A surface Hf atom (bonded to 5 F and 2 O, and to C of the adsorbate; 0.8 Å below the adsorbate-free surface's top heavy atom) beside intact adsorbed MgCp2 on monoclinic HfO$_{2}$ (-111) surface after fluorination (18.3 × 10¹⁴ F atoms/cm²) (coverage 0.76 per nm²) was studied in r2SCAN ΔSCF on r2SCAN+rVV10 geometries (remark: its lab check passed, but had no case like this; the surface is metastable, as it has a lower form; partly dissociated, with a bond stretched by over 18%; a bond of the surface opens; less sure for a transition metal in a compound), where its initial-state part of BE(Hf 4f7/2) − BE(substrate Hf 4f7/2) equals 1.33 eV.